According to revPBE0, perfluoronaphthalene (C10F8) (at 1 GPa) has a calculated E_gap of 4.72 eV.
At the mBEEF level, TiCoAl2 (P4/mmm) shows a calculated E_gap of 0.00 eV.
At the HSE06 level, PdRh3Ni4As2P2 (P1) shows a calculated E_gap of 0.00 eV.
At the HSEsol level, Ru8Ga (I4/mmm) (on the lattice of Cu8Ga) shows a calculated E_gap of 0.00 eV.